DFT results

Compound	Theory	Remark	ΔE_rxn (species adsorbed separately) [eV]
SiH3_ads → SiH2_ads + H_ads step on the Ru/Si-terminated surface of CsCl-type RuSi(110)	r2SCAN+rVV10//rev-vdW-DF2	not checked against measurements	0.36